crystal  space group  case  method  remark  isotropic hyperfine parameter a for ¹¹B [MHz]  ¹¹B anisotropic hyperfine constant b (A∥ = a + 2b) [MHz]
BN  F-43m  S on N's site next to interstitial H, charge +1, spin 1/2, about Cs symmetry, nucleus: B with 4 N at 1.53 to 1.59 Å, 2.21 Å from the atom with the most spin, mean of 2 alike  HSE06 hybrid DFT  this charge is never the stable one; in a test radical the isotropic part was over 25% off the all-electron value  13.8  1.01